First-principles data

At the PBEsol on HSE06 geometries level, a C–Cu defect pair (C_O–Cu_i) in α-Al2O3 (charge +1, spin 1, about C1 symmetry, nucleus: Al with 5 O at 1.84 to 2.04 Å and 1 C at 2.02 Å, 2.02 Å from the atom with the most spin) (remark: the isotropic part lacks core polarization) shows an isotropic ²⁷Al hyperfine coupling a of 23.2 MHz and an axial ²⁷Al hyperfine coupling b (A∥ = a + 2b) of 3.31 MHz.

At the r2SCAN on HSE06 geometries level, Ga on Al's site next to a vacancy of N in wurtzite AlN (space group P63mc) (charge 0, spin 1/2, about C1 symmetry, nucleus: Al with 3 N at 1.87 to 1.90 Å, 3.13 Å from the atom with the most spin) (remark: the isotropic part lacks core polarization) shows an isotropic ²⁷Al hyperfine coupling a of 141 MHz and an axial ²⁷Al hyperfine coupling b (A∥ = a + 2b) of 12.5 MHz.